Simulation summary

a (110) superlattice of perovskite SrTiO3 and CaTiO3, 1 and 1 cation planes in turn, stress-free, space group P42mc, pseudocubic axes a ≤ b
functional: PBEsol
remark: the same calculation in PBEsol on the r2SCAN+rVV10 structure missed its lab check
high-frequency dielectric constant along a: 6.05
b-axis optical permittivity: 6.05
ε∞ (E ∥ c): 5.56

8-formula-unit anatase TiO2 cell containing 1 Pb_Ti and 1 oxygen vacancy (V_O), lowest-energy ordering found, mechanically free, monoclinic Cm, ideal anatase axes chosen so that a ≤ b
functional: PBEsol
remark: the same calculation in PBEsol on the r2SCAN+rVV10 structure missed its lab check; the anatase cell is partly reconstructed
high-frequency dielectric constant along a: 6.34
b-axis optical permittivity: 5.63
ε∞ (E ∥ c): 5.79